Crystal; Space group; Case; Method; Remark; Highest zone-center phonon [cm-1]
MgZnBr4; P2/m; on the lattice of MgZnCl4; PBE+D3(BJ); without LO-TO splitting; 326
hcp Rh; P6_3/mmc; -; PET-OMat-S (machine-learned potential); without LO-TO splitting; 242